| compound | space group | functional | shear modulus [GPa] | Young's modulus [GPa] |
|---|---|---|---|---|
| NbFeO₄ | C2/m, #12 | r2SCAN | 61 | 163 |
| Al₄PdCo₂ | I4/mmm, #139 | r2SCAN | 81 | 205 |
| GaFe₅Zn₅GeS₁₆ | P1, #1 | r2SCAN | 23 | 57 |
| BaFe2O3(OH)2·9H2O | P-1 | r2SCAN+rVV10 | 11 | 29 |